Simulation summary

Within r2SCAN meta-GGA, an O atom (bonded to 1 In, 1 Ga and 1 Zn; 3.82 Å from the defect) at interstitial H (charge -1; as H on metal; nearest metals Ga at 1.6 Å, Ga at 2.1 Å, Zn at 3.3 Å, In at 3.3 Å and Ga at 3.3 Å) in amorphous InGaZnO4 (remark: not checked against measurements; a learned potential made the glass; usually not the lowest form at this charge; without the cell's charged background, about 0.2 eV higher per unit of positive charge; with the core hole its sign may differ) is found to have an initial-state contribution to the O 1s binding energy shift from the average over O atoms in the defect-free film of -0.61 eV and an initial-state O 1s core-level shift (CLS) from the same atom's binding energy in the pristine structure of -0.32 eV.